Calculated properties

a free-standing (110) film of 6 cation layers cut from tetragonal (P42/nmc) HfO2, indexed on a 3.6 × 3.6 × 5.2 Å cell, with 2 NH3 taken up on each face per 26 Å² cell by r2SCAN on r2SCAN+rVV10 geometries (remark: not checked against measurements; the film left that phase as it relaxed, and what it became depends on the search; the phase may yet survive in DFT) -> surface excess energy per unit area relative to the parent crystal and gaseous NH3 at 0 K, averaged over both sides 0.288 J m⁻², total energy referenced to the bulk monoclinic (P21/c) crystal and isolated NH3 molecules at T = 0 K 225.4 meV per cation
a free-standing (011) film of 8 cation layers cut from polar orthorhombic (Pca21) Hf0.5Zr0.5O2, polar axis c, Hf and Zr in alternate planes, with 2 H2O taken up on each face per 37 Å² cell by LDA on r2SCAN+rVV10 geometries (remark: not checked against measurements; includes the effect of the field from its faces' net charge; it may have no barrier to the lower form; only metastable) -> surface excess energy per unit area relative to the parent crystal and gaseous H2O at 0 K, averaged over both sides 0.233 J m⁻², total energy referenced to the bulk monoclinic (P21/c) crystal and isolated H2O molecules at T = 0 K 111.5 meV per cation
polar o-phase (Pca21) ZrO2 (101) film with 8 layers of metal ions and vacuum on both sides, bulk P ∥ c, 1 HCl/face taken up in a 37 Å² cell, P+ and P− faces as cut by LDA on r2SCAN+rVV10 geometries (remark: not checked against measurements; the film left that phase as it relaxed, and what it became depends on the search) -> surface excess energy per unit area relative to the parent crystal and gaseous HCl at 0 K, averaged over both sides 0.691 J m⁻², total energy referenced to the bulk monoclinic (P21/c) crystal and isolated HCl molecules at T = 0 K 240.1 meV per cation, ΔE_ads per HCl vs. the bare slab (exothermic if negative) -3.082 eV